Calculated properties

Compound	Space group	Case	Method	Photon energy at which transitions between bands give an ε2 of 1 for the best-conducting or the mean polarisation [eV]
LaTe2 (lanthanum ditelluride)	Pma2, no. 28	-	r2SCAN, for the best-conducting or the mean polarisation	0.53
SnAsTe3	R3m	wavelength: 633, thickness: 10	r2SCAN, for the best-conducting or the mean polarisation	0.36